compound & space group & system & theory & remark & PAW-sphere p spin population of the atom [electrons] \\
\hline
alpha-quartz O2Si & No. 154 & F–As complex (FO–AsSi), charge -1, spin 1/2, about C1 symmetry, nucleus: O with 1 Si at 1.58 Å and 1 As at 1.90 Å, part of the defect, 1.9 Å from the atom with the most spin & hybrid DFT (HSE06) & this charge is never the stable one & 0.050 \\
monoclinic HfO2 & No. 14 & O self-interstitial (O_i), charge +1, spin 1/2, about C1 symmetry, nucleus: O with 3 Hf at 2.07 to 2.13 Å and 1 O at 2.20 Å, 2.2 Å from the atom with the most spin & hybrid DFT (HSE06) & - & 0.175 \\